Simulation summary

| Crystal | Symmetry | Theory | Remark | Formation energy referenced to the Cmcm phases of YGa and YSi [meV per atom] |
|---|---|---|---|---|
| Y2GaSi | Pm | DFT (LDA) | doubtful: it includes the strain energy of another functional's geometry | -21.36 |